Simulation summary

zircon-type ZrSiO4, interstitial Ru (Ru_{i}) / HSE06 / distance from the Ru atom to its nearest neighbour, O (charge -2): 2.04 Å
rutile GeO2 (P42/mnm, No. 136), Ru atom occupying a Ge lattice site (Ru_{Ge}) / HSE06 / distance from the Ru atom to its nearest neighbour, O (charge +1): 1.91 Å / displacement of the Ru atom from the lattice site (charge +1): 0.00 Å / distance from the Ru atom to its nearest neighbour, O (charge 0): 1.94 Å / displacement of the Ru atom from the lattice site (charge 0): 0.00 Å / distance from the Ru atom to its nearest neighbour, O (charge -1): 1.98 Å / displacement of the Ru atom from the lattice site (charge -1): 0.00 Å